Computed values

## bixbyite In2O3 [Ia-3], interstitial Zn
DD-RSH-CAM results
remark: a further charge may be stable; a lower state may be missing; this method missed its lab check
max. stable charge state q: 2 e
lowest stable net charge: 0.00 e

## ferroelectric lithium tantalate [No. 161], C-on-O substitution (CO)
DD-RSH-CAM results
remark: a further charge may be stable
max. stable charge state q: 4 e
lowest stable net charge: -2 e

## α-tin monoxide [No. 129], Cr interstitial (Cr<sub>i</sub>)
DD-RSH-CAM results
remark: a lower state may be missing; this method missed its lab check
max. stable charge state q: 1 e
lowest stable net charge: 0.00 e

## rhombohedral barium titanate, Ar interstitial (Ar<sub>i</sub>)
r2SCAN with HSE06 band edges results
remark: the carriers may be the host's own; a lower state may be missing; a charge may not be stable
max. stable charge state q: 4 e

## molybdenite (molybdenum disulfide) [No. 194], Ca-on-Mo substitution (CaMo)
r2SCAN+rVV10 with HSE06 band edges results
remark: a further charge may be stable
max. stable charge state q: 0.00 e
lowest stable net charge: -2 e

## aluminum antimonide (AlSb), Cl-on-Sb substitution (ClSb)
DD-RSH-CAM results
max. stable charge state q: 2 e

## baddeleyite-type hafnium oxide, Cr interstitial (Cr<sub>i</sub>)
hybrid DFT (HSE06) results
remark: a lower state may be missing; this method missed its lab check
max. stable charge state q: 4 e
lowest stable net charge: -1 e

## ScAl<sub>7</sub>N<sub>8</sub> [No. 8], In-on-Al substitution (InAl), chemically ordered alloy, 2a site, 4 N neighbors, mean bond length 1.91 Å
r2SCAN with HSE06 band edges results
max. stable charge state q: 0.00 e